DFT results

[r2SCAN+rVV10] amorphous SiO2 with 4.1 Si-CH3 per nm², B atom (in BCl2; bonded to 2 Cl, and to C of the surface) of reacted BCl3 (split into CH3BCl2 (with CH3 from the slab, with no bond to the surface) and Cl (on Si)), coverage 0.69 per nm² (remark: one small patch, and a learned potential made the glass; other products may be lower): length of the shortest boron–chlorine bond = 1.75 angstrom, longest B–Cl bond = 1.76 angstrom, B–C bond length to the surface = 1.55 angstrom, Δz above the uppermost heavy atom of the adsorbate-free surface = 1.9 angstrom